{"compound": "SrBeF4", "space_group": "Pnma", "method": "r2SCAN", "ΔHf [eV atom⁻¹]": -3.92}
{"compound": "Ni3CuN", "space_group": "Pm-3m", "method": "r2SCAN", "bulk modulus K [GPa]": 219}
{"compound": "La2Ni2Se", "space_group": "R-3m", "method": "r2SCAN", "remark": "the magnetic order is undecided", "largest site-resolved magnetic moment [μ_B]": 0.24, "saturation magnetization [T]": 0.03, "spin polarization ratio at the Fermi energy (absolute value) [%]": 46, "energy of the lowest non-ferromagnetic order relative to the ferromagnetic state [meV per magnetic atom]": 0.0}
{"compound": "SiB2O5", "space_group": "C2", "method": "HSE06", "atomic volume [A^3/atom]": 14.6}